Calculated properties

ωB97M-V//r2SCAN+rVV10 run on acetylacetone (enol) adsorbed on amorphous SiO2 with 4.1 OH per nm², coverage 0.69 per nm², intact (remark: the same calculation in r2SCAN+rVV10 missed its lab check; one small patch, and a learned potential made the glass; the surface is metastable, as it has a lower form) finished: E_ads (negative for stable adsorption) = -1.16 eV
r2SCAN run on amorphous indium gallium zinc oxide with an atomic ratio of In:Ga:Zn = 3:1:1, O atom (bonded to 2 In, 1 Ga and 1 Zn at 1.91 to 2.24 Å) (the higher in coupling of 2 such), defect-free, quenched sample 1 (remark: such values missed their lab check; a learned potential made the glass) finished: C_Q (e²qQ/h) of ¹⁷O = 2.91 MHz, ηQ = 0.37
rev-vdW-DF2 run on MoCl4 on the Si-terminated (110) surface of Mo3Si (remark: this method missed its lab check on binding energies) finished: free energy of adsorption with harmonic vibrational contributions at 200 °C and 10 Pa = -1.80 eV, free energy of adsorption with harmonic vibrational contributions at 300 °C and 10 Pa = -1.51 eV, free energy of adsorption with harmonic vibrational contributions at 400 °C and 10 Pa = -1.21 eV
HSE06 run on fluorine substituting for oxygen in amorphous indium gallium zinc oxide (In:Ga:Zn = 1:3:6), at an O site originally bonded to Ga at 1.93 Å, Zn at 1.96 Å, Zn at 1.99 Å, Zn at 2.05 Å (remark: a learned potential made the glass; not checked against measurements; one site in one model) finished: O-vacancy filling reaction energy vs. ½F2 (q_empty = 0, q_filled = +1, EF at CBM, favorable below zero) = -4.37 eV, O-vacancy filling reaction energy vs. ½F2 (q_empty = +2, q_filled = +1, EF at CBM, favorable below zero) = -4.16 eV
rev-vdW-DF2 run on CH2C(O)O* → CHC(O)O* + H* on Ir(111) finished: C-H bond length in the transition state (breaking bond) = 1.48 Å, imaginary frequency of the transition state (magnitude, rigid slab) = 681 cm-1, net adsorbate charge at the transition state from Bader analysis = -0.59 e, ΔE_ZPE‡ for the forward reaction = -0.14 eV
HSE06 + one-dimensional multiphonon theory run on monoclinic HfO2 (#14), As_Hf, net spin 1 μB at charge 0 and 0 μB at charge -1 (remark: one charge is never the lowest (negative U); the host also self-traps holes; from an extrapolated curve; other routes probably dominate; near or past the s-wave limit, so it only shows fast capture; such values missed their lab check badly, and real capture can be far faster) finished: direct NMP hole capture cross section, 300 K, charge state -1 = 4.3e-16 cm², direct NMP hole capture cross section, 150 K, charge state -1 = 3.7e-16 cm², direct NMP hole capture cross section, 450 K, charge state -1 = 7.1e-16 cm², nonradiative hole capture coefficient at 300 K, direct multiphonon emission, for a centre initially in charge state -1 = 2.8e-09 cm³/s, Ea(σp) near 300 K, q = -1 before capture = 0.02 eV
r2SCAN + T-matrix and Boltzmann transport run on rhombohedral ZnInGaO4 (#160), Hf_Ga, ordered model, charge +1, no free-carrier scattering, 1e20 defects/cm³, averaged over directions (remark: this method missed its lab check on dopants that give free carriers; the defect's scattering is probably a little low; the real, disordered material conducts heat much less well) finished: kL (T = 300 K, boundary scattering length 20 nm) = 5.13 W/m·K, kL (T = 300 K, boundary scattering length 100 nm) = 8.76 W/m·K, kL (T = 300 K, boundary scattering length 1000 nm) = 14.6 W/m·K
harmonic transition-state theory on RPBE//rev-vdW-DF2 run on *Al(N(CH3)2)3Cl → *Al(N(CH3)2)3 + *Cl on CoAl(110) (Al/Co termination) finished: log10(kf/s⁻¹) at 200 °C = 11.3, log10(kf/s⁻¹) at 300 °C = 11.7, log10(kf/s⁻¹) at 400 °C = 12.0, log10 of the backward rate constant in site⁻¹ s⁻¹ at 300 °C and unit coverages = 1.4
a collision-limit estimate on CCSD(T)//PBE0-D3(BJ) run on the gas-phase reaction GeMe3(OtBu) → GeMe2(OtBu) + Me (remark: not checked against measurements) finished: log10 of an upper bound on the high-pressure rate constant in s⁻¹ at 200 °C = -18.3, log10 of an upper bound on the high-pressure rate constant in s⁻¹ at 300 °C = -11.8, log10 of an upper bound on the high-pressure rate constant in s⁻¹ at 400 °C = -7.4
r2SCAN+rVV10 on rescaled PBEsol geometries run on NiSi2, open step along [11-2] on the (111) surface, fluorite structure, unreconstructed, terrace ending in a whole Si-Ni-Si layer, one layer high, from the vicinal (132) surface with terraces 7.6 Å wide, lowest-energy edge termination in PBEsol at midway chemical potentials, whose least coordinated atom is Si with 5 neighbours, stoichiometric (remark: such dipoles came out smaller than the few measured ones) finished: step-induced dipole moment μ per edge repeat (μ > 0 lowers the work function) = -0.334 D
harmonic transition-state theory on optB88-vdW//rev-vdW-DF2 run on CH2NH* fragmentation step giving CH2* + NH* on an Ru(10-11) slab (remark: the same calculation in rev-vdW-DF2 missed its lab check on barriers) finished: log10(kf/s⁻¹) at 200 °C = 1.4, log10(kf/s⁻¹) at 300 °C = 3.6, log10(kf/s⁻¹) at 400 °C = 5.1, log10 of the backward rate constant in site⁻¹ s⁻¹ at 300 °C and unit coverages = -3.6, log10 of the reaction probability per incident gas molecule at 300 °C = 0.0
r2SCAN+rVV10//rev-vdW-DF2 run on SiCl2I2 adsorbed on Si-terminated C49-TiSi2(021) (axes a < c < b) (remark: the same calculation in rev-vdW-DF2 missed its lab check) finished: adsorption energy (negative values indicate binding) = -0.49 eV, formation energy w.r.t. HCl(g) + SiH4(g) + HI(g) + H2(g) = -3.48 eV
rev-vdW-DF2 run on O–Si bond cleavage in adsorbed SiO, leaving O* and Si*, on Al3Ta(110) with Al termination (remark: not checked against measurements) finished: ΔE_rxn (species adsorbed separately) = -0.29 eV
scalar-relativistic CCSD(T) run on isolated neutral He–Cl atom pair, lowest electronic state found, head-on collision, by centre-of-mass energy (remark: not checked against measurements) finished: classical turning point at 1000 eV = 0.183 Å, classical turning point at 3000 eV = 0.0928 Å
PBEsol on rescaled r2SCAN geometries (VASP) run on cubic Au (#225), germanium replacing gold at the intrinsic stacking fault on the (111) plane, relative to its site in the bulk (remark: not checked against measurements) finished: site energy at 1.2 Å from the fault center (hexagonal stacking) = -0.079 eV, E_seg (cubic stacking, 3.6 Å from the fault midplane) = -0.043 eV
r2SCAN+rVV10 run on antipolar orthorhombic (Pbca) ZrO2 doped with 3.12 cat.% Ba, charge-compensated by oxygen vacancies on 1.56% of the O sites, clamped to the polar phase's (111) plane at -1% biaxial strain, in its own lowest orientation, one quasi-random Zr31BaO63 cell finished: mean net Bader charge of Ba = 1.53 e, mean net Bader charge of Zr = 2.68 e, mean net Bader charge of O = -1.34 e
RPBE//rev-vdW-DF2 run on NH3* on W(110), 1.14 nm² cell (remark: at best metastable in rev-vdW-DF2; the program warned about an electronic state) finished: mean adsorption energy per adsorbate at 8.8 per nm² (negative values mean binding) = 0.01 eV
PBE0-D3(BJ) run on gas-phase reaction GeMe3(SH) → GeMe3 + SH finished: Ge-S bond distance to the departing ligand in the reactant complex = 2.242 Å, total Wiberg-Mayer bond order to the leaving ligand = 0.92, relaxed force constant of the dissociating bond = 198 N/m, Q_Bader(L), L = leaving ligand, reactant geometry = -0.48 e, bond snapping energy (electronic, unrelaxed fragments) = 357 kJ/mol
RPBE run on Ge, (N_Ge + H_i) complex, at the measured lattice, charge 0, C3v symmetry, local vibrational mode: the 2nd highest of 4, a bend or wag of H across its bond to N, 2-fold degenerate finished: vibrational wavenumber in the harmonic approximation using a cell with 64 sites and a single k point = 1018 cm-1
r2SCAN-D4//ωB97X-D3(BJ) run on the gas-phase dissociative electron attachment e⁻ + PH2(NHtBu) → PH(NHtBu) + H⁻ (remark: not checked against measurements) finished: thermochemical threshold Eth(0 K) = 2.35 eV
HSE06 on r2SCAN geometries run on amorphous In-Ga-Zn oxide (In:Ga:Zn = 4:2:3), Zn atom (bonded to 4 O; 3.90 Å from the defect) at an O vacancy (charge 0; the missing O was bonded to 3 In and 1 Zn; nearest metals In at 1.8 Å, Zn at 1.8 Å, In at 2.5 Å, In at 3.1 Å and Zn at 3.6 Å) (remark: such values missed their lab check; a learned potential made the glass) finished: ⁶⁷Zn quadrupolar coupling constant C_Q = -21.5 MHz
PBEsol on HSE06 geometries run on Si, (Au_Si + C_Si) complex, charge 0, spin 1/2, about Cs symmetry, nucleus: Si with 4 Si at 2.35 to 2.38 Å, 7.63 Å from the atom with the most spin, mean of 2 alike (remark: the isotropic part lacks core polarization) finished: isotropic ²⁹Si hyperfine parameter A_iso = -13.2 MHz, ²⁹Si dipolar hyperfine coupling T (A∥ = a_iso + 2T) = -2.01 MHz
RPBE + dilute-defect thermodynamics with r2SCAN vibrations run on hexagonal Al3Y (#194), V_Y (remark: the same calculation in r2SCAN missed its lab check on diffusion in compounds) finished: log10 ceq (per lattice site) at 400 °C, stoichiometric composition = -12.2, log10 ceq (per lattice site) at 400 °C, Al-rich by 0.2 at.% = -6.5, log10 ceq (per lattice site) at 400 °C, Y-rich by 0.2 at.% = -22.7
ωB97X-D3(BJ) run on gaseous TaCl4(OSiH3), name: tetrachloro(siloxo)tantalum finished: ZPE correction = 0.958 eV